Simulation summary

orthorhombic Ru₆Cd₅P (ruthenium cadmium phosphide) (space group Immm, #71), P = 10 GPa
functional: PBEsol+DMFT
largest lasting moment of a d shell in the paramagnet: 0.398 μB
largest instantaneous moment of a d shell: 1.551 μB
mass enhancement of the quasiparticles: 1.359

orthorhombic SrMn₃O₄ (strontium manganese oxide) (space group Cmmm, #65)
functional: PBEsol
longitudinal speed of sound in a polycrystal: 5.601 km/s
transverse speed of sound in a polycrystal: 3.330 km/s
elastic Debye temperature: 468.6 K

Fr2NiF6 (space group Fm-3m), +1.5% biaxial strain in the (001) plane, other dimensions held
functional: PBEsol
hole mass (harmonic mean over directions): 3.370 m_e
energy relative to the unstrained cell: 0.201 meV/atom
mean in-plane stress, positive in tension: 0.605 GPa

ZnInPSe (space group R3m)
functional: MACE-MPA-0+D3(BJ) (machine-learned potential)
formation energy: -0.4 eV/atom